- VN in P-6m2, using the TaN cell parameters: PBEsol (remark: doubtful) density of states within about 0.2 eV of the Fermi energy 0.185 states/eV per atom
- CdCN2 in R-3m: PET-OMat-S (machine-learned potential) orientation-averaged phonon thermal conductivity at room temperature 4.067 W/(m·K), κph(300 K) perpendicular to the c axis 3.430 W/(m·K), κL along the c axis at room temperature 5.342 W/(m·K), orientation-averaged phonon thermal conductivity at room temperature for isotopically pure material 4.087 W/(m·K)
- BeCdSSe in P3m1, under biaxial strain of -2.25% in the (0001) plane: revPBE electron band mass 0.16 m_e
- Ru2Rh in P-3m1: r²SCAN density of states within about 0.2 eV of the Fermi energy 1.005 states/eV per atom, mean magnitude of the group velocity on the Fermi surface 5.606 10⁵ m/s